First-principles data

Within HSE06, Al7BSb8 (Imm2) is found to have an average distance from B to its 4 nearest neighbors of 2.389 angstrom.
A Se atom occupying a S lattice site (Se_S) (6-fold site) in Bi3TeS2 (P-3m1, #164) (substitution level 1/12) was studied in LDA (remark: doubtful: it includes the strain energy of another functional's geometry), where its substitution energy equals 0.19 eV.
Within MVS, the (001) surface of In2VO5 (Cmcm) (10.3 Å film) is found to have an ionization energy of 4.65 eV.
Within r²SCAN, Pd7AuIn4 (Cm, #8) (middle dopant pair) (remark: doubtful: the reference from which the result counts may be unsound) is found to have a pair interaction energy E_int (negative values indicate attraction) of 0.059 eV.
Zn substituting for Cd in CdAs2 (I4122) (1 in 8) was studied in GGA-PBEsol, where its substitution energy equals 0.01 eV.
MgCuZn2Se4(100) (I-42m, #121) (film 8.4 angstroms in thickness) was studied in HSE06, where its D(E) averaged from about 0.2 eV below to about 0.2 eV above EF equals 0.170 states/eV per atom.
Within GFN1-xTB (tight binding), a neutral Ge vacancy defect (Vac_Ge) (site 1 of 3) in Ge7C (R3m, #160) (biaxial ε∥ = -1.6% on (111), 32 atoms/cell) (remark: doubtful: it relaxed to a cell whose proportions differ from the given one's by over 8%) is found to have a D(E) averaged from about 0.4 eV below to about 0.4 eV above EF of 0.432 states/eV per atom.
Sr3BeN2O (P4/mmm, #123) was studied in HISS, where its calculated smallest direct gap equals 2.681 eV and its hole conductivity effective mass (directional harmonic mean) equals 0.725 m₀.